Crystal; Symmetry; Theory; Bulk modulus B0 [GPa]
CaCeNb2O8; C2; DFT-r2SCAN; 133
Cl4HgK2; Pbam; r²SCAN+rVV10; 23
KS5Sb3; P2_1/c; r²SCAN+rVV10; 20
Rb12Se19Th6; Cm; r²SCAN+rVV10; 29
C4MoScTaTi; P6_3mc; DFT-r2SCAN; 276
Ga3KP4Sn; P3m1; r²SCAN+rVV10; 61
BiHf2Ir3Sb2Ti; I-4m2; DFT-r2SCAN; 162
Ta5AlGe2; I4/mcm; DFT-r2SCAN; 207
Be2FeNi; P4/mmm; DFT-r2SCAN; 169
CsCrVO3F3; Pnma; r²SCAN+U; 81
BaPo3Zr; Pnma; r²SCAN+rVV10; 36
BaCd4Mg2; Pnma; DFT-r2SCAN; 41
Au3Bi4Sm3; I-43d; DFT-r2SCAN; 76
As4Ta5; I4/m; r²SCAN+rVV10; 141
MnNiO2; R-3m; r²SCAN+U; 185
B8MnTi3; P6/mmm; DFT-r2SCAN; 248